First-principles data

Compound  Symmetry  System  Functional  Energy of formation [eV/atom]
ScTaSb2Cl2  P2/m  -  PBE+D3(BJ)  -0.68
ordered Hf0.5Zr0.5BiBr  -  ultrathin sheet  PBE  -0.61